Calculated properties

LaSi2NbO8 [I-4m2], +2.25% biaxial strain in the (001) plane, other dimensions held by PET-OMat-S (machine-learned potential) → E_strained − E_unstrained 12.14 meV atom⁻¹, mean biaxial stress (tension positive) 6.577 GPa
GaAl2As2P [Cm, #8], +2.4% [100] uniaxial strain by PET-OMAD-S (machine-learned potential) → E_strained − E_unstrained 4.594 meV atom⁻¹, axial stress under uniaxial loading (tensile positive) 2.795 GPa
PtMn [P4/mmm], +3% shear strain between [100] and [001] by PET-OMat-S (machine-learned potential) → E_strained − E_unstrained 3.795 meV atom⁻¹, τ 2.686 GPa
β-NiGa, -3% biaxial (110) strain at constant perpendicular cell length by SevenNet-0 (machine-learned potential) → E_strained − E_unstrained 26.32 meV atom⁻¹, mean biaxial stress (tension positive) -12.69 GPa
In3AlGa2P6 [P31m, #157], (0001) biaxial strain, ε = -2% by PET-OMat-S (machine-learned potential) → E_strained − E_unstrained 9.082 meV atom⁻¹, mean biaxial stress (tension positive) -3.146 GPa
CoPtNi2Si4 [Pm, #6], -0.8% [100] uniaxial strain by SevenNet-0 (machine-learned potential) → E_strained − E_unstrained 0.247 meV atom⁻¹, axial stress under uniaxial loading (tensile positive) -0.788 GPa
SrIn2 [P6_3/mmc, #194], -2% [1-100] uniaxial strain by PET-OMAD-S (machine-learned potential) → E_strained − E_unstrained 2.160 meV atom⁻¹, axial stress under uniaxial loading (tensile positive) -1.250 GPa
silver orthovanadate [P-1, #2], +3% biaxial (001) strain at constant perpendicular cell length by PET-OMAD-S (machine-learned potential) → E_strained − E_unstrained 9.049 meV atom⁻¹, mean biaxial stress (tension positive) 2.973 GPa
NaZn2Ge2 [I4/mmm], +2% uniaxial strain along [001], other dimensions held by MACE-MPA-0 (machine-learned potential) → E_strained − E_unstrained 1.999 meV atom⁻¹, axial stress under uniaxial loading (tensile positive) 1.572 GPa
YSc4N5 [R-3m, #166], (10-10) biaxial strain, ε = -1.6% by DFT (PBEsol) → E_strained − E_unstrained 9.290 meV atom⁻¹, mean biaxial stress (tension positive) -7.808 GPa
SnGe7Si4 [Cm, #8], (010) biaxial strain, ε = -2.25% by PET-OMat-S (machine-learned potential) → E_strained − E_unstrained 11.19 meV atom⁻¹, mean biaxial stress (tension positive) -3.424 GPa
SiGe5N8 [Pm], +0.75% biaxial strain in the (001) plane by PET-MAD-S 1.6+D3(BJ) (machine-learned potential) → E_strained − E_unstrained 1.513 meV atom⁻¹, mean biaxial stress (tension positive) 2.757 GPa
CsCl-type osmium monosilicide, shear strain of +4.5% between the [110] and [001] directions by MACE-MPA-0 (machine-learned potential) → E_strained − E_unstrained 5.531 meV atom⁻¹, τ 3.134 GPa
CdHg2S3 [Cm, #8], -3% biaxial (100) strain at constant perpendicular cell length by PET-MAD-S 1.6+D3(BJ) (machine-learned potential) → E_strained − E_unstrained 19.03 meV atom⁻¹, mean biaxial stress (tension positive) -3.736 GPa
Zn3SSeTe [P3m1, #156], (0001) biaxial strain, ε = -1.5% by DFT (PBE) → E_strained − E_unstrained 4.272 meV atom⁻¹, mean biaxial stress (tension positive) -1.766 GPa
aurous bromide, 2D sheet, +6% in-plane uniaxial strain perpendicular to the shortest lattice vector by DFT (PBEsol) → E_strained − E_unstrained 3.955 meV atom⁻¹, σ_2D (uniaxial, tensile positive) 0.522 N/m
ordered Hf0.8Zr0.2C [R-3m, #166], (0001) biaxial strain, ε = -1.5% by PET-OMAD-S (machine-learned potential) → E_strained − E_unstrained 7.732 meV atom⁻¹, mean biaxial stress (tension positive) -6.965 GPa
Ta2NbN3 [P3, #143], -0.8% [11-20] uniaxial strain by DFT (PBEsol) → E_strained − E_unstrained 1.055 meV atom⁻¹, axial stress under uniaxial loading (tensile positive) -3.503 GPa
NbCoTe2, 2D sheet, ε_biax = +2% in plane by r2SCAN meta-GGA → E_strained − E_unstrained 8.751 meV atom⁻¹, avg. in-plane σ_2D (tension > 0) 2.082 N/m
CdZnAsI [R3m], -3% biaxial strain in the (0001) plane, other dimensions held by PET-OMAD-S (machine-learned potential) → E_strained − E_unstrained 19.84 meV atom⁻¹, mean biaxial stress (tension positive) -3.793 GPa
ordered SrHf0.5Ti0.5O3 [Pmm2, #25], shear strain of +2.4% between the [001] and [010] directions by SevenNet-l3i5 (machine-learned potential) → E_strained − E_unstrained 1.716 meV atom⁻¹, τ 1.717 GPa
ordered W0.5Mo0.5S1.5Se0.5 [R3m, #160], +3% biaxial (0001) strain at constant perpendicular cell length by rev-vdW-DF2 → E_strained − E_unstrained 25.90 meV atom⁻¹, mean biaxial stress (tension positive) 7.223 GPa
ordered W0.5Mo0.5 [Cmmm, #65], +2% biaxial (100) strain at constant perpendicular cell length by vdW-DF-cx (remark: doubtful: it includes the strain energy of another functional's geometry) → E_strained − E_unstrained 24.11 meV atom⁻¹
ordered Ga0.75Al0.25N [P-43m, #215], +1% [111] uniaxial strain by rSCAN → E_strained − E_unstrained 1.273 meV atom⁻¹, axial stress under uniaxial loading (tensile positive) 3.929 GPa